Task: estimate the PBE result for MoCr2Si6 (C222, #21) (-1.6% isotropic strain within the (001) plane).
Answer: E_strain 8.702 meV per atom and mean in-plane stress σ∥ (positive = tensile) -7.125 GPa

Q: What does PBE give for alpha-zinc phosphide (+1.6% isotropic strain within the (001) plane)?
A: The E_strain is 2.920 meV per atom and the mean in-plane stress σ∥ (positive = tensile) is 1.655 GPa.